Computed values

[BEEF-vdW] CaAuZn2, (010) film, about 10 Å thick (on the ordered crystal's own axes), with Sr for the outermost Ca: near-Fermi-level density of states (DOS, window half-width ≈ 0.2 eV) = 0.619 states/eV per atom